{"formula": "Ga2Al2As3Sb", "sg": "Fmm2", "xc": "DFT (r2SCAN)", "length of lattice vector a [angstrom]": 8.199, "unit cell dimension b [angstrom]": 8.202, "unit cell dimension c [angstrom]": 11.57, "density [g/cm3]": 4.611, "average distance from each atom to its closest neighbor [angstrom]": 2.482}
{"formula": "TeSe2", "sg": "C2/m", "xc": "rev-vdW-DF2", "length of lattice vector a [angstrom]": 9.860, "unit cell dimension b [angstrom]": 3.962, "unit cell dimension c [angstrom]": 5.122, "density [g/cm3]": 4.947, "average distance from each atom to its closest neighbor [angstrom]": 2.554, "angle between the a and c axes of the conventional cell [degrees]": 106.6}